First-principles data

formula; symmetry; system; theory; result
Zn₇P₁₀; Fdd2, #43; Si substitutional on P, Wyckoff site 16b, x = 0.05, y = 0.37, z = 0.6, growth conditions minimizing the defect formation energy; r²SCAN with HSE06 band edges; defect formation energy with EF halfway between the VBM and CBM 0.93 eV
stannite CuZn2GaSe4; I-42m; (001) surface, ending in half a plane of Zn over 2 Se, from the bulk band edges; HSE06; E_vac − E_VBM 5.50 eV